Calculated properties

Ti2PdSi2 (P4/mbm) by DFT-PBEsol -> formation energy per atom -0.87 eV/atom
Y2GeO5 (C2/c) by r2SCAN+rVV10 -> formation energy per atom -3.23 eV/atom
ordered InP0.25As0.75 (R-3m) by hybrid DFT (HSE06) (remark: doubtful: it includes the strain energy of another functional's geometry) -> formation energy per atom -0.06 eV/atom
Cs2Tl3Cl5 (C2/m) by DFT (r2SCAN) -> formation energy per atom -1.59 eV/atom
Nb2WTiC4 (R3m) by hybrid DFT (HSE06) (remark: doubtful: it includes the strain energy of another functional's geometry) -> formation energy per atom -0.57 eV/atom
Ta2Se3 (P21/m) by hybrid DFT (HSE06) (remark: doubtful: it includes the strain energy of another functional's geometry) -> formation energy per atom -0.87 eV/atom
Zn4Hf3SnO12 (P-1) by DFT (r2SCAN) -> formation energy per atom -2.61 eV/atom
Mg4RhNi (P4/mmm) by DFT (r2SCAN) -> formation energy per atom -0.25 eV/atom
AgNbSe3 (Cmcm) by DFT-PBEsol -> formation energy per atom -0.57 eV/atom
TiSe2 (R-3m) by rVV10 -> formation energy per atom -1.07 eV/atom
Mg2Pt5AsP (P4mm) by DFT-PBEsol -> formation energy per atom -0.58 eV/atom
Sn3GeCSi7 (Cm) by MS-PBEl (remark: doubtful: it includes the strain energy of another functional's geometry) -> formation energy per atom 0.27 eV/atom
Mo2Re2S5Te3 (Pm) by PET-MAD-S 1.6 (machine-learned potential) (remark: doubtful: it includes the strain energy of another functional's geometry) -> formation energy per atom -0.43 eV/atom
Na3GaI4 (I4/mmm) by r2SCAN+SOC (remark: doubtful: it includes the strain energy of another functional's geometry) -> formation energy per atom -1.29 eV/atom
IrSnSe4 (C2/m) by DFT (LDA) (remark: doubtful: it includes the strain energy of another functional's geometry) -> formation energy per atom -0.29 eV/atom
Fe4Co6AlGa (C2/m) by OFR2 (remark: doubtful: it includes the strain energy of another functional's geometry) -> formation energy per atom -0.23 eV/atom
Mn2AuN (R-3m) by hybrid DFT (HSE06) (remark: doubtful: it includes the strain energy of another functional's geometry) -> formation energy per atom 0.12 eV/atom
Ti2In5 (P4/mbm) by hybrid DFT (HSE06) (remark: doubtful: it includes the strain energy of another functional's geometry) -> formation energy per atom -0.20 eV/atom
SrCaHgAs2 (Cmc2_1) by hybrid DFT (HSE06) -> formation energy per atom -1.02 eV/atom
ordered Mg0.5Cd0.5Te (I-42d) by hybrid DFT (HSE06) -> formation energy per atom -0.82 eV/atom
TiCuNi4 (R3m) by DFT (LDA) -> formation energy per atom -0.21 eV/atom
Ge6SnTe8 (R-3), sheet, 1 layer by N12 (remark: doubtful: it includes the strain energy of another functional's geometry) -> formation energy per atom -0.05 eV/atom
W4PtCuAl10 (I4/mmm) by hybrid DFT (HSE06) -> formation energy per atom -0.17 eV/atom
HgZn2SSe2 (Imm2) by DFT (r2SCAN) -> formation energy per atom -0.65 eV/atom